amorphous-phase InGaZnO4, Zn atom (bonded to 6 O; 2.58 Å from the defect) at interstitial H (charge +1; as a hydroxyl; nearest metals Zn at 2.3 Å, Zn at 2.3 Å, Zn at 2.6 Å, Zn at 2.6 Å and In at 2.8 Å) by HSE06 on r²SCAN geometries (remark: such values missed their lab check; a learned potential made the glass) => quadrupole coupling C_Q of ⁶⁷Zn -23.1 MHz